Within LAK on r²SCAN geometries, an In atom (bonded to 5 O; 4.00 Å from the defect) at an O vacancy holding one H (charge +1; as H on metal; the missing O was bonded to 1 In and 2 Zn; nearest metals Zn at 1.8 Å, In at 2.2 Å, Zn at 2.9 Å, Ga at 3.1 Å and Ga at 3.2 Å) in amorphous InGaZnO4 of low density (5.24 g/cm³) (remark: such values missed their lab check, which had only other elements; a learned potential made the glass; the sign means little, as η is near 1) is found to have a quadrupole coupling C_Q of ¹¹⁵In of 88 MHz.